Simulation summary

According to r2SCAN+U, the (110) surface plane of Co4B6O13 (I-43m) (terminated by a half-occupied layer of B over 2 O) has a moment within spheres of topmost atoms (Co) of 2.51 μB.